At the DFT (r2SCAN) level, Pb on the Ir site (Pb_Ir) in L12 Ir₃Nb (1-in-24 replacement) shows a substitution energy of 3.1 eV.
According to DFT-PBEsol, Mg on the Ge site (Mg_Ge) in chalcopyrite CdGeAs₂ (1-in-8 replacement) has a substitution energy of 0.4 eV.